wurtzite BeO [P63mc], As migration by the interstitial mechanism, path: the lowest for long-range travel, charge -1
functional: r²SCAN
remark: a rival form or path lies close; not checked against measurements
lowest principal value of the saddle's elastic dipole less the ground state's orientation average (positive if it expands the crystal): -10.9 eV
middle principal value of the saddle's elastic dipole less the ground state's orientation average (positive if it expands the crystal): 0.4 eV
highest principal value of the saddle's elastic dipole less the ground state's orientation average (positive if it expands the crystal): 15.0 eV

reaction 31 NiCp2(g) + 12 SiCl4(g) + 55 H2(g) → Ni31Si12(s) + 62 CpH(g) + 48 HCl(g)
functional: ωB97M-V with measured sublimation enthalpies and rev-vdW-DF2's formation energy of the solid
remark: this method missed its lab check
reaction enthalpy at 298 K: -8.33 eV

Si(100)-(2×1), with one H on each dimer atom versus methylated amorphous SiO2 (a model of SiOCH), with 2.8 Si-CH3 and 1.4 OH per nm², initial uptake of SiH2I2 after the inhibitor (dimethylamino)trimethylsilane (100 Pa; a layer with a one-molecule gap in each cell wherever it stays, which leaves SiOCH with none), precursor pressure of 10 Pa
functional: transition-state theory on r2SCAN+rVV10 (no better than guessing on published processes)
remark: this method missed its lab check on sticking probabilities; first steps on ideal surfaces, not a film's selectivity; one patch of a glass that a learned potential made; the limits are for a further step that takes 1 s or no time; the slab may have a lower form; this approach missed its lab check on selectivity; uptake on H-terminated Si is rough
lower limit of log10 of the uptake rate on H-terminated Si over that on SiOCH (250 °C): -7.3
lower limit of log10 of the uptake rate on H-terminated Si over that on SiOCH (400 °C): -5.2
lower limit of log10 of the uptake rate on H-terminated Si over that on SiOCH (550 °C): -3.9
upper limit of log10 of the uptake rate on H-terminated Si over that on SiOCH (250 °C): -5.4
upper limit of log10 of the uptake rate on H-terminated Si over that on SiOCH (400 °C): -3.8
upper limit of log10 of the uptake rate on H-terminated Si over that on SiOCH (550 °C): -2.7

amorphous indium gallium oxide with an atomic In:Ga ratio of 3:1, In atom (bonded to 6 O at 2.08 to 2.32 Å), non-defective cell, melt-quench realization 4
functional: HSE06 on r2SCAN geometries
remark: such values missed their lab check, which had only other elements; a learned potential made the glass
quadrupole coupling C_Q of ¹¹⁵In: -169 MHz